At the ωB97M-V/C-PCM//B3LYP-D4 level, Zr–N bond breaking by HF(aq) aided by H3O⁺(aq) at an oxidized zirconium nitride surface (cluster model: Zr(OH)3-NHZr(OH)3) (1 M pre-complexed etchant, +3 explicit H2O, new metal-ligand bond forms first) (remark: this method missed its lab check; rough, as its top isn't a saddle; the metal has fewer neighbors than in many solids, so may react far more easily than its film; the metal may hold too few waters; ωB97M-V's barriers on metals are below measured ones; forms with a further bridge, which can be much lower, were left out) shows a Gibbs energy barrier at 25 °C (largest rise from the reactants or any minimum reached first) of 67.3 kJ/mol and a log10 of the Eyring rate per bond in s⁻¹ (25 °C, 1 mol/L of preassociated etchant) of 1.0.

According to LC-ωPBE-D3(BJ)/SMD//B3LYP-D4, the aqueous cleavage of the Si-O bond of Si(OSiH3)F2-OSiH3 (a cluster model of SiO2) by HF with acetic acid (3 further explicit waters, etchant at 1 mol/L, its parts already together, associative path) (remark: this method missed its lab check) has a Gibbs energy barrier at 25 °C (largest rise from the reactants or any minimum reached first) of 41.3 kJ/mol and a log10 of the Eyring rate per bond in s⁻¹ (25 °C, 1 mol/L of preassociated etchant) of 5.6.

At the PBE0-D3(BJ)/SMD//B3LYP-D4 level, H3PO4-facilitated water attack on cluster-modeled SiO2 (Si(OH)3-OSi(OH)3) with Si-O bond rupture in an aqueous medium (3 additional explicit waters, etchant concentration 1 mol/L, associative mechanism, alternative to the lowest-energy path located) (remark: this method missed its lab check) shows a Gibbs energy barrier at 25 °C (largest rise from the reactants or any minimum reached first) of 96.5 kJ/mol.

At the ωB97M-V/C-PCM//B3LYP-D4 level, acid hydrolysis of the Si–N bond of Si(OH)2-NH in the Si(OH)2NH(SiH2NH)3 ring (silicon nitride cluster model) with H3O⁺ in aqueous solution (3 additional explicit waters, etchant concentration 1 mol/L, associative mechanism, alternative to the lowest-energy path located) (remark: this method missed its lab check; ωB97M-V's Si-N barriers are far below those from measured etch rates) shows a Gibbs energy barrier at 25 °C (largest rise from the reactants or any minimum reached first) of 44.0 kJ/mol.